Computed values

## monoclinic Al₆Sc₄MgO₁₆ [Cm, monoclinic]
DD-r2SCANH results
excess of the least direct gap over the band gap by DD-r2SCANH: 0.09 eV

## trigonal Al₂ZnS₄ [P3̄m1, trigonal], element: S, face: (0 0 1)
r2SCAN+D4 results
energy of a vacancy of S in a face: 4.58 eV

## cubic Sc₄C₃ [I4̄3d, cubic]
the study of doping limits (r2SCAN, against HSE06's band edges) results
n-type doping limit below the conduction-band bottom: -0.26 eV
p-type doping limit above the valence-band top: -0.43 eV

## trigonal MgBiSbO₆ [P321, trigonal]
HSE06 hybrid DFT results
theoretical least direct gap: 2.41 eV
theoretical band gap with spin-orbit coupling: 2.40 eV

## trigonal CdHg₄S₅ [P3m1, trigonal]
the study of doping limits (r2SCAN+rVV10, against HSE06's band edges) results
n-type doping limit below the conduction-band bottom: -0.77 eV
p-type doping limit above the valence-band top: 0.09 eV

## trigonal InZr₅B₈Sb [P3m1, trigonal]
r2SCAN+rVV10 results
energy of formation: -0.92 eV per atom

## C14 Ir₂Mg
r2SCAN meta-GGA results
energy of formation: -0.32 eV per atom

## monoclinic ReWVNb₃B₄ [Pm, monoclinic], (210) surface
r2SCAN meta-GGA results
surface energy: 3.17 J/m²

## rhombohedral Ge₁₇Se₂ [R3̄m, rhombohedral]
DFT (PBEsol) results
bulk modulus: 64 GPa

## delta′-NbN [P6₃/mmc, hexagonal]
r2SCAN meta-GGA results
energy of formation: -1.13 eV per atom
lab value: NbN (phase not stated): formation enthalpy = -59 kcal/mol (298 K)

## orthorhombic RuBaO₄ [Pnma, orthorhombic]
r2SCAN meta-GGA results
theoretical band gap: 1.12 eV

## KLaCu2Sb2S6 [Pmn21]
an optimally tuned hybrid (PBE-based, with a spin-orbit correction) results
theoretical excess of the least direct gap over the band gap, by the optimally tuned hybrid: 0.05 eV

## calcite-type InBO₃
an optimally tuned hybrid (PBE-based) results
tuned share of exact exchange at short range: 29.5 %
spread of the Wannier function that it's tuned on: 0.97 Å²

## monoclinic Sn₁₅Ti₈TeO₄₈ [Cm, monoclinic]
HSE06 hybrid DFT results
net moment: 0.00 μB per atom

## tetragonal ZnHgTe₂ [I4̄2d, tetragonal], (102) surface, slab: large
the study of adsorption in HSE06 (starting from r2SCAN+rVV10's structures) results
adsorption energy of CO by HSE06: -0.14 eV

## hexagonal InTlNb₁₂Si₄C₆ [P6̄, hexagonal]
r2SCAN meta-GGA results
theoretical band gap: 0.00 eV

## orthorhombic VLaO₃
r2SCAN+U results
theoretical least direct gap: 1.36 eV

## rhombohedral Mg₂₄Tl₂Te₁₃Se₁₃ [R3, rhombohedral]
HSEsol results
net moment: 0.00 μB per atom

## orthorhombic K₂RbSeF [Pna2₁, orthorhombic], (112) surface
r2SCAN meta-GGA results
surface energy: 0.26 J/m²

## triclinic GaMg₈Cu₁₅Si₈Se₂₄S₈ [P1, triclinic]
r2SCANh results
theoretical band gap: 1.93 eV

## GaV(P2O7)2 [P-1]
r2SCAN+rVV10 results
net moment: 0.00 μB per atom

## Ir3OsSb3Te2S3 [R3]
r2SCAN+rVV10 results
net moment: 0.00 μB per atom

## tetragonal Pt₂Si
r2SCAN meta-GGA results
net moment: 0.00 μB per atom

## monoclinic ReVSi₄ [C2/m, monoclinic]
r2SCAN meta-GGA results
bulk modulus: 222 GPa

## hexagonal Al₂Zn₃Ca [P6/mmm, hexagonal], neutral point defect V_{Zn}, at the Zn-rich extreme
r2SCAN meta-GGA results
defect formation energy: 0.26 eV

## trigonal Au₃Ta₆N₂ [P3̄1m, trigonal]
r2SCAN meta-GGA results
volume: 15.4 Å³ per atom

## orthorhombic Sc₃ZrSi₃Bi [Cmcm, orthorhombic], (010) surface
r2SCAN+rVV10 results
surface energy: 0.32 J/m²

## monoclinic ZnMgCuTe₃ [C2/m, monoclinic], (001) surface
r2SCAN+rVV10 results
surface energy: 0.34 J/m²

## monoclinic Se₂O₅ [P2₁/c, monoclinic]
r2SCAN+rVV10 results
theoretical least direct gap: 3.65 eV

## monoclinic WTl₂O₆ [P2/c, monoclinic]
HSE06 hybrid DFT results
energy of formation: -1.23 eV per atom

## Ag5InTe4 [P-42m]
r2SCAN+rVV10 results
energy of formation: -0.08 eV per atom

## tetragonal AlGaBeGeN₄ [I4̄, tetragonal], (102) surface
r2SCAN meta-GGA results
surface energy: 2.30 J/m²